Within r2SCAN+rVV10, InSr₂SbP (space group #11) is found to have an average Bader volume per Sr atom of 21.5 Å³, an average Bader volume per In atom of 30.8 Å³, an average Bader volume per Sb atom of 51.3 Å³ and an average Bader volume per P atom of 37.7 Å³.

Si (space group #11) was studied in r²SCAN, where its average Bader volume per Si atom equals 20.8 Å³.

MnBi₄Te₇ (space group #12) was studied in r2SCAN+rVV10, where its average Bader volume per Bi atom equals 27.5 Å³, its average Bader volume per Mn atom equals 14.6 Å³ and its average Bader volume per Te atom equals 39.7 Å³.

La2ZnNiO6 (space group R-3) was studied in r2SCAN+U, where its average Bader volume per La atom equals 17.1 Å³, its average Bader volume per Zn atom equals 7.7 Å³, its average Bader volume per Ni atom equals 6.5 Å³ and its average Bader volume per O atom equals 11.1 Å³.

HgPbK₂F₈ (space group #10) was studied in r²SCAN, where its average Bader volume per K atom equals 18.9 Å³, its average Bader volume per Pb atom equals 13.0 Å³, its average Bader volume per Hg atom equals 21.9 Å³ and its average Bader volume per F atom equals 15.9 Å³.

Within r²SCAN, In₂AuAgO₄ (space group #187) is found to have an average Bader volume per Ag atom of 21.5 Å³, an average Bader volume per Au atom of 22.5 Å³, an average Bader volume per In atom of 11.7 Å³ and an average Bader volume per O atom of 12.6 Å³.

Within r²SCAN, IrCs₃F₇ (space group #127) is found to have an average Bader volume per Cs atom of 34.8 Å³, an average Bader volume per Ir atom of 11.9 Å³ and an average Bader volume per F atom of 15.7 Å³.

CuRh2F11 (space group Iba2) was studied in r2SCAN+U+rVV10, where its average Bader volume per Cu atom equals 10.1 Å³, its average Bader volume per Rh atom equals 10.2 Å³ and its average Bader volume per F atom equals 14.2 Å³.

LaBa₅Te₆ (space group #12) was studied in r2SCAN+rVV10, where its average Bader volume per Ba atom equals 29.6 Å³, its average Bader volume per La atom equals 25.4 Å³ and its average Bader volume per Te atom equals 53.1 Å³.

NiErGe₂ (space group #63) was studied in r²SCAN, where its average Bader volume per Er atom equals 16.0 Å³, its average Bader volume per Ni atom equals 14.2 Å³ and its average Bader volume per Ge atom equals 19.3 Å³.

Pt₄Sr₂GeSb₃ (space group #115) was studied in r²SCAN, where its average Bader volume per Sr atom equals 18.8 Å³, its average Bader volume per Pt atom equals 25.3 Å³, its average Bader volume per Ge atom equals 18.5 Å³ and its average Bader volume per Sb atom equals 22.5 Å³.

OsTl₂O₂F₄ (space group #12) was studied in r²SCAN, where its average Bader volume per Tl atom equals 26.5 Å³, its average Bader volume per Os atom equals 10.3 Å³, its average Bader volume per O atom equals 14.7 Å³ and its average Bader volume per F atom equals 13.6 Å³.